Relaxed structures from a DFT study of an Al dangling bond (backed by three N) near the interface of Si3N4 on the polar faces of Al0.25Ga0.75N

They can include metastable forms and reference structures, such as a clean host or a free molecule. Learned potentials proposed many of the starting structures, and made any amorphous part.

A reaction's end (Al20Ga55H21N146Si50), relaxed in r2SCAN:
292
Lattice="11.4786 0 0 -0.4415 11.4701 0 -0.3003 -0.2072 23.7841" pbc="T T T"
H 7.27 10.32 0.018
N 10.196 1.202 0.474
N 0.042 6.633 0.54
N 9.174 4.41 0.68
N 6.989 1.982 0.781
N 3.831 2.717 0.834
N 0.749 3.523 0.838
N 6.089 5.029 0.767
N 2.125 8.9 0.836
N 10.562 9.682 0.817
N 4.303 11.081 0.776
N 1.635 0.418 0.942
N 3.101 5.807 0.942
N 8.303 7.372 0.917
N 5.243 8.044 0.907
N 7.467 10.425 1.003
Ga 8.741 2.499 1.241
Ga 10.139 7.859 1.328
Al 9.249 10.97 1.31
Ga 6.535 0.28 1.422
Ga 3.358 0.896 1.435
Al 0.404 1.68 1.353
Ga 5.688 3.19 1.396
Ga 10.951 4.874 1.399
Ga 7.835 5.574 1.444
Al 4.763 6.271 1.447
Ga 1.791 7.051 1.372
Al 0.839 10.19 1.409
Ga 2.578 4.099 1.455
Ga 6.986 8.634 1.539
Ga 3.901 9.332 1.492
N 9.227 10.939 3.228
N 0.357 1.756 3.269
N 8.789 2.516 3.25
N 10.964 4.847 3.31
N 10.102 7.844 3.289
N 0.86 10.077 3.32
N 6.526 0.208 3.369
N 3.49 0.956 3.381
N 5.661 3.322 3.354
N 2.575 4.058 3.402
N 7.824 5.548 3.366
N 4.824 6.33 3.369
N 1.735 7.114 3.369
N 6.947 8.614 3.447
N 3.896 9.322 3.417
Ga 1.683 0.446 3.917
Ga 10.097 1.243 3.939
Ga 6.997 2.015 3.93
Ga 9.201 4.287 3.95
Al 3.041 5.83 3.923
Ga 10.546 9.65 3.927
Ga 3.902 2.755 3.986
Ga 0.804 3.519 3.964
Al 6.086 5.058 3.972
Ga -0.033 6.61 3.989
Ga 8.332 7.344 3.974
Al 5.215 8.079 4.011
Al 2.136 8.857 3.994
Ga 7.455 10.436 3.966
Ga 4.343 11.145 4.032
N 2.998 5.845 5.848
N 1.693 0.461 5.89
N 10.096 1.228 5.892
N 6.987 1.959 5.901
N 3.895 2.751 5.928
N 0.774 3.545 5.919
N 9.252 4.301 5.899
N 6.106 5.044 5.857
N -0.031 6.559 5.94
N 8.335 7.361 5.91
N 5.191 8.13 5.891
N 2.163 8.853 5.896
N 10.535 9.652 5.879
N 7.422 10.456 5.918
N 4.368 11.13 5.983
Al 6.547 0.214 6.53
Ga 8.761 2.5 6.512
Ga 5.669 3.26 6.533
Ga 2.569 4.052 6.522
Al 10.982 4.803 6.521
Ga 7.873 5.558 6.496
Ga 4.774 6.321 6.517
Al 1.721 7.096 6.491
Ga 10.113 7.874 6.53
Ga 6.976 8.644 6.503
Al 3.893 9.366 6.523
Ga 0.831 10.146 6.548
Ga 9.211 10.917 6.541
Ga 3.453 0.965 6.562
Ga 0.384 1.738 6.557
N 6.537 0.216 8.434
N 10.992 4.791 8.417
N 7.827 5.554 8.432
N 1.726 7.096 8.38
N 6.945 8.626 8.447
N 3.922 9.329 8.412
N 3.422 1.002 8.525
N 0.418 1.7 8.529
N 8.758 2.502 8.454
N 5.631 3.284 8.491
N 2.611 4.007 8.484
N 4.827 6.316 8.476
N 10.106 7.911 8.472
N 0.846 10.192 8.522
N 9.212 10.915 8.493
Ga 9.199 4.312 9.029
Ga -0.039 6.603 9.027
Ga 8.315 7.36 9.014
Al 5.222 8.091 9.029
Ga 10.087 1.236 9.11
Ga 6.981 1.998 9.092
Al 3.898 2.757 9.103
Ga 0.841 3.517 9.133
Al 6.107 5.033 9.05
Ga 3.021 5.815 9.09
Ga 2.154 8.858 9.113
Ga 7.428 10.408 9.083
Ga 4.309 11.134 9.065
Al 1.718 0.454 9.169
Ga 10.559 9.693 9.19
N 6.128 5.002 10.944
N -0.017 6.643 10.949
N 8.343 7.381 10.923
N 5.21 8.088 10.916
N 3.902 2.765 11.003
N 9.194 4.313 10.952
N 2.964 5.842 11.038
N 7.43 10.411 11.045
N 4.263 11.05 11.006
N 1.687 0.454 11.095
N 10.068 1.296 11.055
N 7.039 1.981 11.064
N 0.818 3.495 11.133
N 2.179 8.806 11.081
N 10.558 9.755 11.209
Ga 10.966 4.867 11.527
Ga 6.464 0.167 11.59
Al 8.786 2.579 11.58
Ga 5.669 3.23 11.631
Ga 7.86 5.621 11.583
Ga 4.783 6.273 11.557
Ga 10.098 7.901 11.603
Ga 6.983 8.596 11.563
Al 3.928 9.268 11.607
Ga 3.476 0.969 11.711
Al 0.352 1.707 11.655
Al 1.669 7.071 11.677
Ga 2.604 4.058 11.784
Ga 9.13 11.025 11.757
Ga 0.943 10.117 11.869
H 0.229 1.508 13.232
H 3.725 1.126 13.29
N 6.092 0.008 13.421
N 8.941 2.946 13.386
N 10.791 5.202 13.454
N 8.073 5.772 13.499
N 5.005 6.112 13.455
N 1.393 7.152 13.549
N 9.991 7.819 13.496
N 6.978 8.284 13.45
N 4.056 8.695 13.557
N 5.574 3.144 13.727
N 2.951 4.277 13.658
N 9.02 -0.003 13.803
N 1.572 9.832 13.816
H 6.547 3.394 13.943
H -0.018 4.535 13.872
Si 9.146 4.567 13.936
Si 8.393 7.417 14.007
Si 5.487 7.62 14.044
H 4.259 9.629 13.951
Si -0.215 6.842 14.117
Si 4.554 4.658 14.212
H 0.442 2.651 14.295
Si 2.381 8.344 14.317
Si 5.601 1.343 14.447
H 9.319 10.972 14.355
Si 6.955 11.184 14.485
Si 8.837 1.722 14.566
N 0.549 3.39 15.004
N 7.258 1.386 15.144
Si 2.171 3.9 15.12
Si 0.893 10.605 15.11
N 1.523 0.807 15.377
N 10.667 10.649 15.533
N 9.199 4.321 15.604
N 3.368 2.74 15.709
N 8.462 7.859 15.715
N 4.656 0.465 15.771
N 10.092 1.837 15.77
N 5.686 7.657 15.756
N 6.586 10.178 15.79
N 4.707 4.838 15.945
N -0.385 6.794 15.87
Si 10.614 3.459 16.028
N 2.804 8.047 16.007
Si -0.103 0.809 16.137
Si 3.02 1.179 16.144
H 9.038 5.113 16.211
N 1.948 5.255 16.247
Si 7.033 8.59 16.297
Si 4.368 7.93 16.749
Si 4.537 3.347 16.84
Si 9.803 7.586 16.75
N 1.281 10.023 16.751
Si 5.266 10.866 16.779
H 6.423 2.069 16.927
Si 0.498 5.753 17.006
Si 3.441 5.396 17.054
Si -0.37 10.2 17.153
N 4.242 9.577 17.387
N 11.071 4.21 17.47
Si 2.506 9.166 17.453
N 5.696 2.369 17.583
H 6.809 6.047 17.694
N 2.592 1.353 17.792
N 10.296 8.918 17.795
N -0.148 0.317 17.863
N 9.396 6.435 17.943
N 6.852 0.123 18.033
N 4.052 6.703 17.953
N 7.081 8.768 18.01
N 3.491 4.007 18.055
H 2.032 0.618 18.196
N 0.604 6.748 18.444
H 8.749 2.139 18.493
Si 7.926 5.993 18.65
Si 7.369 10.361 18.737
Si 2.667 2.735 18.794
Si 10.059 3.887 18.909
Si 5.915 1.28 19.011
N 9.64 2.206 18.98
N 8.353 4.429 19.198
Si 10.566 6.513 19.227
N 2.105 8.85 19.192
Si 10.358 0.685 19.278
N 8.975 10.672 19.364
Si 10.108 9.297 19.498
Si 6.499 8.126 19.575
Si 4.271 6.28 19.676
N 4.976 -0.059 19.812
N 1.292 3.029 19.823
Si 1.603 7.269 19.796
N 10.926 4.979 19.935
N 3.804 2.308 19.985
N 5.422 4.907 20.02
N 2.562 5.861 20.131
N 7.497 6.864 20.104
N 4.891 7.926 20.127
N 6.396 2.48 20.233
N 9.899 7.771 20.174
N 6.637 9.756 20.175
Si 7.108 4.047 20.296
N 2.139 0.321 20.366
Si 1.715 10.065 20.437
Si 1.122 4.655 20.47
N -0.03 9.89 20.454
Si 4.891 3.374 20.613
Si 3.771 0.746 20.652
Si 4.779 9.739 20.659
Si 1.123 1.598 20.91
N 10.984 0.937 20.999
H -0.391 10.704 20.97
Si 8.694 7.375 21.325
N 0.704 7.371 21.418
H 0.163 8.235 21.377
N 3.136 9.879 21.532
Si 7.259 10.096 21.774
N 8.364 0.286 22.015
N 7.346 4.324 22.036
N 0.773 4.831 22.185
N 9.545 6.032 22.218
N 8.206 8.749 22.178
N 4.069 0.945 22.332
N 4.506 3.651 22.27
N 5.529 10.15 22.264
H 7.56 0.83 22.351
Si 9.804 1.259 22.374
N 1.665 2.298 22.396
N 10.106 3.039 22.379
H 5.472 6.145 22.395
Si -0.163 6.244 22.502
Si 8.956 4.407 22.689
Si 5.763 4.754 22.797
Si 4.047 10.83 22.811
Si 3.421 2.416 22.898
Si 0.368 3.352 22.898
H 1.9 8.672 23.599
H 10.208 9.452 23.576
H 7.945 7.324 23.69
H 4.972 7.895 23.67

A reaction's end (Al20Ga55H21N146Si50), relaxed in r2SCAN:
292
Lattice="11.4786 0 0 -0.4415 11.4701 0 -0.3003 -0.2072 23.7841" pbc="T T T"
H 7.281 10.317 0.018
N 10.197 1.2 0.474
N 0.042 6.632 0.537
N 9.171 4.408 0.678
N 6.99 1.981 0.773
N 3.832 2.716 0.831
N 0.749 3.523 0.836
N 6.088 5.026 0.761
N 2.127 8.9 0.836
N 10.564 9.682 0.816
N 4.303 11.082 0.774
N 1.637 0.418 0.935
N 3.103 5.807 0.932
N 8.304 7.372 0.917
N 5.245 8.044 0.906
N 7.47 10.424 1.003
Ga 8.738 2.5 1.247
Ga 10.141 7.859 1.332
Al 9.251 10.968 1.315
Ga 6.538 0.28 1.424
Ga 3.358 0.895 1.439
Al 0.407 1.679 1.354
Ga 5.69 3.188 1.398
Ga 10.95 4.873 1.399
Ga 7.833 5.574 1.444
Al 4.763 6.271 1.447
Ga 1.794 7.05 1.373
Al 0.842 10.19 1.41
Ga 2.581 4.102 1.455
Ga 6.988 8.634 1.543
Ga 3.903 9.331 1.494
N 8.793 2.517 3.249
N 9.232 10.94 3.229
N 0.362 1.757 3.266
N 10.967 4.848 3.308
N 10.107 7.845 3.289
N 0.865 10.079 3.319
N 6.532 0.209 3.369
N 3.495 0.957 3.38
N 5.667 3.323 3.353
N 2.58 4.06 3.399
N 7.827 5.549 3.365
N 4.827 6.331 3.368
N 1.74 7.114 3.366
N 6.951 8.616 3.449
N 3.901 9.323 3.417
Ga 1.688 0.448 3.922
Ga 10.102 1.245 3.942
Ga 7.002 2.016 3.936
Al 3.045 5.832 3.928
Ga 10.551 9.652 3.931
Ga 3.906 2.757 3.988
Ga 0.809 3.521 3.966
Ga 9.205 4.288 3.953
Al 6.09 5.059 3.975
Ga -0.028 6.611 3.991
Ga 8.336 7.345 3.977
Al 5.22 8.081 4.014
Al 2.141 8.858 3.995
Ga 7.461 10.438 3.972
Ga 4.348 11.146 4.035
N 1.701 0.464 5.888
N 10.104 1.232 5.889
N 6.996 1.961 5.904
N 3.903 2.756 5.927
N 0.782 3.548 5.916
N 9.259 4.302 5.899
N 6.112 5.046 5.859
N 3.004 5.848 5.85
N -0.023 6.562 5.939
N 8.342 7.363 5.91
N 5.198 8.133 5.893
N 2.171 8.855 5.895
N 10.542 9.656 5.88
N 7.431 10.46 5.921
N 4.377 11.133 5.984
Al 6.556 0.217 6.535
Ga 8.773 2.501 6.523
Ga 5.677 3.262 6.538
Ga 2.574 4.054 6.528
Al 10.99 4.804 6.524
Ga 7.881 5.56 6.5
Ga 4.78 6.323 6.521
Al 1.727 7.099 6.495
Ga 10.12 7.877 6.532
Ga 6.984 8.648 6.507
Al 3.899 9.369 6.526
Ga 9.221 10.925 6.55
Ga 3.46 0.969 6.563
Ga 0.391 1.742 6.561
Ga 0.839 10.15 6.551
N 6.548 0.219 8.438
N 10.999 4.794 8.416
N 7.836 5.559 8.434
N 1.734 7.101 8.384
N 6.955 8.633 8.449
N 3.93 9.334 8.416
N 3.435 1.01 8.523
N 0.432 1.705 8.519
N 8.775 2.503 8.464
N 5.644 3.288 8.495
N 2.62 4.009 8.485
N 4.835 6.322 8.479
N 10.115 7.912 8.471
N 0.857 10.197 8.52
N 9.228 10.929 8.499
Ga 9.211 4.316 9.033
Ga -0.032 6.602 9.03
Ga 8.324 7.365 9.016
Al 5.232 8.097 9.032
Ga 6.998 2.001 9.098
Al 3.909 2.764 9.104
Al 6.117 5.039 9.05
Ga 3.026 5.816 9.094
Ga 2.16 8.864 9.118
Ga 7.447 10.416 9.087
Ga 4.318 11.141 9.062
Al 1.725 0.466 9.171
Ga 10.123 1.248 9.15
Ga 0.847 3.51 9.154
Ga 10.569 9.696 9.185
N 6.138 5.012 10.943
N 8.35 7.388 10.926
N 5.221 8.096 10.921
N 3.919 2.773 11.01
N 9.201 4.321 10.957
N 2.973 5.844 11.042
N -0.012 6.645 10.954
N 7.46 10.416 11.047
N 4.279 11.056 11.006
N 1.727 0.452 11.09
N 10.116 1.315 11.096
N 7.055 1.982 11.071
N 0.825 3.495 11.136
N 2.186 8.811 11.089
N 10.569 9.75 11.198
Ga 10.982 4.859 11.525
Ga 6.489 0.162 11.582
Al 8.81 2.582 11.583
Ga 5.689 3.242 11.631
Ga 7.869 5.627 11.579
Ga 4.789 6.278 11.552
Ga 10.107 7.905 11.598
Ga 6.995 8.608 11.565
Al 3.935 9.274 11.606
Ga 3.497 0.981 11.68
Al 1.675 7.073 11.675
Ga 2.59 4.053 11.785
Ga 9.169 11.046 11.759
Al 0.415 1.693 11.9
Ga 0.939 10.139 11.852
H 3.919 1.181 13.322
N 6.072 -0.056 13.403
N 8.913 2.962 13.394
N 10.783 5.21 13.457
N 8.071 5.79 13.499
N 5.002 6.115 13.454
N 9.996 7.833 13.5
N 6.977 8.294 13.457
N 1.396 7.144 13.554
N 4.053 8.69 13.565
N 5.562 3.159 13.709
N 2.939 4.283 13.663
N 8.985 0.006 13.812
N 1.572 9.818 13.827
H -0.025 4.549 13.871
Si 9.133 4.579 13.936
H 4.261 9.627 13.95
H 6.531 3.389 13.959
Si 8.396 7.429 14.005
Si 5.488 7.62 14.042
Si -0.218 6.845 14.114
H 0.387 2.721 14.184
Si 4.547 4.658 14.199
H 1.356 1.221 14.325
Si 2.387 8.332 14.316
H 9.283 10.976 14.339
Si 5.508 1.307 14.359
Si 6.922 11.179 14.482
Si 8.775 1.727 14.551
N 0.524 3.373 15.011
N 7.188 1.382 15.103
Si 2.146 3.904 15.113
Si 0.857 10.54 15.111
N 1.506 0.804 15.302
N 9.185 4.338 15.606
N 10.655 10.632 15.568
N 3.334 2.716 15.699
N 8.464 7.869 15.719
N 4.632 0.424 15.764
N 10.022 1.844 15.783
N 5.678 7.651 15.759
N 6.577 10.174 15.795
N 4.69 4.822 15.936
N -0.386 6.801 15.873
Si 10.59 3.463 16.025
N 2.786 8.063 16.022
Si -0.228 0.79 16.168
Si 3.054 1.152 16.159
H 9.039 5.137 16.209
N 1.937 5.251 16.248
Si 7.027 8.586 16.296
Si 4.52 3.332 16.821
Si 9.804 7.591 16.753
Si 4.362 7.923 16.754
N 1.311 10.113 16.763
Si 5.266 10.855 16.779
H 6.384 2.036 16.889
Si 3.433 5.386 17.05
Si 0.486 5.748 17.005
Si -0.35 10.207 17.194
N 4.245 9.569 17.4
N 11.055 4.203 17.471
Si 2.513 9.181 17.452
N 5.67 2.342 17.559
H 6.803 6.051 17.69
N 2.547 1.34 17.772
N 10.325 8.914 17.812
N -0.174 0.329 17.869
N 9.391 6.442 17.946
N 6.849 0.12 18.032
N 3.477 3.991 18.041
N 4.045 6.692 17.95
N 7.081 8.765 18.012
H 2.088 0.578 18.243
N 0.598 6.738 18.445
H 8.73 2.137 18.506
Si 7.919 5.995 18.647
Si 7.363 10.357 18.738
Si 2.651 2.728 18.784
Si 10.046 3.886 18.91
Si 5.904 1.276 19.001
N 9.621 2.205 18.992
N 8.342 4.43 19.191
Si 10.559 6.509 19.23
N 2.088 8.854 19.18
Si 10.336 0.69 19.307
N 8.97 10.667 19.366
Si 10.102 9.292 19.514
Si 6.494 8.123 19.575
Si 4.266 6.275 19.674
N 4.966 -0.066 19.802
N 1.284 3.024 19.819
Si 1.597 7.265 19.79
N 10.917 4.973 19.936
N 3.799 2.295 19.962
N 5.414 4.901 20.009
N 2.557 5.857 20.126
N 7.49 6.86 20.105
N 4.884 7.923 20.122
N 6.386 2.478 20.216
N 9.893 7.767 20.18
N 6.631 9.753 20.175
Si 7.099 4.045 20.291
N 2.131 0.318 20.357
Si 1.71 10.061 20.439
Si 1.114 4.652 20.469
N -0.036 9.89 20.461
Si 3.766 0.739 20.649
Si 4.88 3.369 20.599
Si 4.774 9.737 20.656
Si 1.119 1.597 20.91
N 10.979 0.934 21.004
H -0.394 10.702 20.981
Si 8.685 7.37 21.329
N 0.701 7.367 21.412
H 0.159 8.23 21.376
N 3.129 9.877 21.528
Si 7.252 10.095 21.775
N 8.359 0.284 22.016
N 7.341 4.318 22.029
N 0.768 4.828 22.182
N 9.54 6.028 22.218
N 8.199 8.748 22.175
N 4.063 0.941 22.325
N 4.498 3.645 22.256
N 5.521 10.148 22.259
H 7.556 0.827 22.358
Si 9.797 1.257 22.389
N 1.662 2.296 22.392
N 10.102 3.035 22.378
H 5.464 6.136 22.386
Si -0.166 6.242 22.505
Si 8.951 4.403 22.689
Si 5.757 4.747 22.793
Si 4.043 10.829 22.812
Si 3.418 2.413 22.897
Si 0.365 3.35 22.899
H 1.903 8.672 23.598
H 10.212 9.452 23.576
H 7.945 7.323 23.691
H 4.975 7.895 23.669

A reaction's end (Al20Ga55H21N146Si50), relaxed in HSE06:
292
Lattice="11.4786 0 0 -0.4415 11.4701 0 -0.3003 -0.2072 23.7841" pbc="T T T"
H 7.296 10.318 0.021
N 10.198 1.203 0.474
N 0.04 6.633 0.534
N 9.174 4.41 0.678
N 6.992 1.982 0.801
N 3.832 2.716 0.831
N 0.752 3.524 0.836
N 6.09 5.028 0.764
N 2.124 8.902 0.846
N 10.563 9.683 0.829
N 4.306 11.077 0.77
N 8.306 7.374 0.92
N 5.244 8.043 0.916
N 1.637 0.417 0.958
N 3.1 5.808 0.963
N 7.472 10.422 1.007
Ga 8.744 2.5 1.243
Ga 10.141 7.86 1.334
Al 9.252 10.972 1.32
Ga 6.539 0.275 1.423
Ga 3.364 0.895 1.435
Al 0.406 1.68 1.356
Ga 5.688 3.193 1.397
Ga 10.952 4.874 1.393
Ga 7.834 5.575 1.442
Ga 1.788 7.052 1.374
Al 0.839 10.191 1.425
Ga 2.579 4.096 1.457
Al 4.764 6.27 1.454
Ga 6.988 8.632 1.545
Ga 3.901 9.331 1.496
N 9.228 10.938 3.237
N 0.358 1.758 3.273
N 8.793 2.517 3.253
N 10.964 4.848 3.307
N 10.103 7.842 3.294
N 0.862 10.077 3.331
N 6.527 0.205 3.371
N 3.494 0.956 3.382
N 5.662 3.322 3.356
N 2.576 4.055 3.405
N 7.826 5.548 3.366
N 4.827 6.33 3.375
N 1.733 7.114 3.372
N 3.898 9.322 3.421
N 6.949 8.614 3.453
Ga 1.687 0.448 3.916
Ga 10.098 1.244 3.942
Ga 6.998 2.014 3.927
Al 3.042 5.83 3.919
Ga 10.547 9.648 3.932
Ga 3.904 2.756 3.988
Ga 0.803 3.522 3.965
Ga 9.203 4.288 3.95
Al 6.089 5.056 3.975
Ga -0.033 6.609 3.993
Ga 8.331 7.342 3.978
Al 5.216 8.079 4.015
Al 2.139 8.855 3.998
Ga 7.454 10.436 3.97
Ga 4.345 11.144 4.035
N 3 5.843 5.848
N 1.695 0.461 5.891
N 10.098 1.227 5.895
N 6.989 1.958 5.9
N 3.895 2.75 5.93
N 0.775 3.544 5.92
N 9.252 4.3 5.901
N 6.108 5.043 5.86
N -0.031 6.559 5.943
N 8.336 7.36 5.914
N 5.193 8.129 5.894
N 2.165 8.852 5.899
N 10.536 9.651 5.883
N 7.423 10.455 5.922
N 4.369 11.129 5.986
Al 6.549 0.213 6.532
Ga 8.762 2.498 6.513
Ga 5.669 3.258 6.533
Ga 2.57 4.052 6.521
Al 10.983 4.801 6.524
Ga 7.874 5.557 6.498
Ga 4.774 6.32 6.515
Al 1.723 7.093 6.491
Ga 10.114 7.873 6.534
Ga 6.976 8.644 6.505
Al 3.895 9.364 6.524
Ga 0.832 10.146 6.548
Ga 9.211 10.916 6.544
Ga 3.453 0.964 6.564
Ga 0.386 1.738 6.556
N 6.538 0.215 8.436
N 10.992 4.789 8.419
N 7.828 5.552 8.434
N 1.727 7.094 8.381
N 6.946 8.625 8.45
N 3.923 9.328 8.414
N 3.424 1 8.526
N 0.418 1.699 8.527
N 8.758 2.501 8.455
N 5.632 3.283 8.491
N 2.612 4.007 8.482
N 4.827 6.314 8.475
N 10.106 7.909 8.476
N 0.847 10.19 8.521
N 9.212 10.913 8.496
Ga 9.199 4.309 9.029
Ga -0.038 6.602 9.026
Ga 8.314 7.358 9.017
Al 5.223 8.088 9.029
Ga 10.088 1.234 9.109
Ga 6.981 1.998 9.092
Al 3.898 2.757 9.102
Ga 0.844 3.515 9.13
Al 6.107 5.032 9.052
Ga 3.022 5.814 9.091
Ga 2.155 8.856 9.109
Ga 7.427 10.407 9.086
Ga 4.312 11.132 9.065
Al 1.718 0.452 9.167
Ga 10.56 9.692 9.191
N 6.128 4.999 10.945
N -0.018 6.64 10.95
N 8.342 7.379 10.925
N 5.211 8.083 10.917
N 3.903 2.764 11.002
N 9.195 4.312 10.953
N 2.964 5.841 11.038
N 7.431 10.409 11.049
N 4.266 11.045 11.005
N 1.687 0.451 11.09
N 10.068 1.294 11.052
N 7.038 1.979 11.063
N 0.82 3.496 11.126
N 2.177 8.805 11.077
N 10.557 9.753 11.21
Ga 10.968 4.864 11.526
Ga 6.465 0.166 11.594
Al 0.354 1.708 11.646
Al 8.787 2.577 11.578
Ga 5.669 3.227 11.629
Ga 7.861 5.618 11.582
Ga 4.782 6.269 11.558
Ga 10.097 7.898 11.604
Ga 6.982 8.593 11.565
Al 3.926 9.262 11.601
Ga 3.476 0.965 11.704
Al 1.668 7.071 11.676
Ga 2.604 4.057 11.782
Ga 9.131 11.026 11.755
Ga 0.942 10.116 11.866
H 0.239 1.509 13.224
H 3.714 1.121 13.287
N 6.096 0.023 13.427
N 8.942 2.944 13.384
N 10.796 5.197 13.453
N 8.076 5.765 13.497
N 5.008 6.101 13.456
N 1.386 7.155 13.548
N 9.985 7.809 13.496
N 6.974 8.273 13.452
N 4.052 8.685 13.554
N 5.57 3.137 13.733
N 2.947 4.279 13.659
N 9.02 0.004 13.809
N 1.57 9.831 13.815
H 6.54 3.391 13.948
H -0.019 4.531 13.876
Si 9.152 4.563 13.93
H 4.259 9.617 13.945
Si 8.39 7.407 14.008
Si 5.484 7.611 14.042
Si -0.22 6.838 14.115
Si 4.548 4.651 14.216
H 0.452 2.649 14.309
Si 2.378 8.346 14.314
H 9.318 10.983 14.36
Si 5.609 1.352 14.455
Si 6.955 11.195 14.491
Si 8.841 1.726 14.568
N 0.555 3.39 15.011
Si 2.173 3.907 15.126
Si 0.897 10.605 15.111
N 7.262 1.39 15.152
N 1.527 0.807 15.381
N 10.673 10.654 15.532
N 9.204 4.316 15.597
N 3.368 2.747 15.709
N 8.458 7.854 15.715
N 4.659 0.478 15.771
N 10.101 1.839 15.767
N 5.683 7.657 15.754
N 6.585 10.182 15.789
N 4.697 4.839 15.948
N -0.392 6.789 15.867
Si 10.617 3.46 16.026
N 2.803 8.049 16.006
Si -0.096 0.81 16.137
Si 3.023 1.185 16.144
H 9.039 5.106 16.204
N 1.942 5.256 16.254
Si 7.03 8.592 16.29
Si 9.801 7.583 16.748
Si 4.368 7.934 16.746
N 1.28 10.024 16.749
Si 4.53 3.349 16.843
Si 5.266 10.871 16.777
H 6.41 2.06 16.927
Si 0.486 5.753 17.006
Si 3.435 5.399 17.056
Si -0.37 10.201 17.151
Si 2.505 9.164 17.446
N 4.238 9.581 17.377
N 11.065 4.217 17.468
N 5.685 2.365 17.581
H 6.808 6.054 17.698
N 2.588 1.363 17.789
N 10.295 8.917 17.788
N -0.147 0.316 17.86
N 9.399 6.433 17.944
N 6.84 0.126 18.033
N 4.048 6.708 17.952
N 7.077 8.774 18.006
N 3.493 4.012 18.062
H 2.028 0.628 18.191
N 0.6 6.75 18.44
H 8.741 2.148 18.53
Si 7.928 5.997 18.652
Si 7.363 10.366 18.73
Si 2.672 2.736 18.798
Si 10.06 3.895 18.907
Si 5.9 1.286 19.01
N 9.649 2.214 18.979
N 8.354 4.434 19.201
Si 10.566 6.518 19.228
N 2.107 8.849 19.184
Si 10.362 0.688 19.276
N 8.973 10.677 19.353
Si 10.104 9.301 19.487
Si 6.498 8.13 19.568
Si 4.269 6.284 19.672
N 4.978 -0.059 19.811
N 1.3 3.036 19.827
Si 1.6 7.269 19.786
N 10.931 4.983 19.933
N 3.814 2.299 19.98
N 5.42 4.911 20.029
N 2.56 5.866 20.126
N 7.495 6.866 20.101
N 4.892 7.931 20.12
N 6.395 2.49 20.225
N 9.893 7.779 20.17
N 6.637 9.758 20.17
Si 7.103 4.06 20.295
N 2.137 0.324 20.359
N -0.028 9.894 20.437
Si 1.716 10.067 20.422
Si 1.124 4.663 20.469
Si 4.893 3.372 20.613
Si 3.77 0.736 20.654
Si 4.782 9.746 20.651
Si 1.127 1.604 20.906
N 10.988 0.939 20.999
H -0.386 10.705 20.954
Si 8.689 7.377 21.32
H 0.146 8.224 21.349
N 0.693 7.365 21.399
N 3.139 9.893 21.517
Si 7.26 10.094 21.768
N 8.373 0.278 22.021
N 7.345 4.326 22.035
N 0.771 4.831 22.183
N 9.542 6.032 22.213
N 8.197 8.744 22.177
H 7.568 0.827 22.335
N 4.065 0.943 22.332
N 4.506 3.646 22.269
N 5.529 10.152 22.254
Si 9.81 1.256 22.377
N 1.666 2.299 22.395
N 10.107 3.036 22.383
H 5.462 6.141 22.395
Si -0.17 6.241 22.493
Si 8.956 4.407 22.689
Si 5.761 4.751 22.793
Si 4.05 10.831 22.804
Si 3.42 2.414 22.895
Si 0.367 3.351 22.896
H 1.892 8.683 23.611
H 10.216 9.459 23.591
H 7.953 7.331 23.695
H 4.974 7.887 23.681
